compound; space group; case; method; min. optical phonon freq. at Γ (imag. as negative) [cm^-1]
ordered In0.8Ga0.2P; I-4, no. 82; -3% strain applied along the [100] axis; HSE06; 81.49
ZnCd3SSe2Te; Cm; +2% uniaxial strain along [010]; r²SCAN; 33.65
Ti3IrAgIn3; P-6, no. 174; -; PBEsol; 74.88
ordered CdS0.25Se0.75; Pm, no. 6; +1.6% (001) biaxial strain; HSE06; 39.54